First-principles data

BaBiMgSb in I4/mmm | r2SCAN+rVV10 | hyperbolic bandwidth 1.20 eV | mean imaginary part of the interband dielectric function from 800 to 2500 nm 4.5
Ba3CrO9Ta2 in C2/m | r2SCAN+U | n(O 2p) per atom summed over filled states 5.0 | VBM-referenced center of mass of the occupied O 2p partial DOS -4.72 eV
FrNdSe2 in R-3m | r2SCAN+rVV10 shifted to the HSE06 gap | n_∞ 2.31 | optical dielectric constant 5.33 | RI at 589 nm 2.47 | zero-frequency electronic birefringence Δn(0) 0.069 | birefringence Δn at 589 nm 0.093 | Abbe coefficient 9.4
AuIn4Pt3Sr2 in P-4m2 | DFT-r2SCAN | unscreened free-carrier plasma energy ħω_p 4.65 eV | smallest principal value of unscreened ħω_p 3.57 eV | lowest bulk plasmon energy 10.39 eV | localized surface plasmon resonance quality factor −ε_1/ε_2 at 633 nm 0.81 | total solar absorptance of an opaque surface 32 % | visible light transmittance of a 10 nm film 34 %